Q: What does DFT-LDA give for the (110) PtRh₂Ir surface [P4/mmm, #123] (9.6 Å thick film) (remark: doubtful: it includes the strain energy of another functional's geometry)?
A: The surface energy is 3.29 J/m2.

Task: estimate the r²SCAN result for the (111) Ir₃U surface [Pm3̄m, #221] (4.6 Å thick film).
Answer: surface energy 2.21 J/m2

Q: What does HSE give for the (110) B2 ThSe surface (10.2 Å thick film) (remark: doubtful: it includes the strain energy of another functional's geometry)?
A: The surface energy is 1.11 J/m2.

Task: estimate the r²SCAN result for the (010) surface of MgZn3S4 [Cm] (3.8 Å film).
Answer: surface energy 0.45 J/m2